Computed values

- bare RuAl(110), surface Al atom (bonded to 6 Ru and 3 Al, and to O of the adsorbate; 0.1 Å above the adsorbate-free surface's top heavy atom) beside reacted MoOCl4 (split into Cl3MoO (on Al and Ru) and Cl (on Al and Ru)), coverage 1.00 per nm²: r²SCAN ΔSCF on r²SCAN+rVV10 geometries (remark: its lab check passed, but had no case like this; other products may be lower) core-level Al 2p3/2 binding-energy shift (relative to the substrate's own line) 0.57 eV, initial-state part of the Al 2p3/2 shift (relative to the substrate's own line) 0.59 eV, final-state (screening) part of the Al 2p3/2 shift (relative to the substrate's own line) -0.02 eV
- bare α-Al2O3(0001), surface Al atom (bonded to 3 O, and to N of the adsorbate; 0.4 Å above the adsorbate-free surface's top heavy atom) beside intact adsorbed trisilylamine, coverage 0.73 per nm²: HSE06 ΔSCF on r²SCAN+rVV10 geometries (remark: its lab check passed, but had no case like this; at best metastable, as a reacted form is lower) core-level Al 2p3/2 binding-energy shift (relative to the substrate's own line) 0.03 eV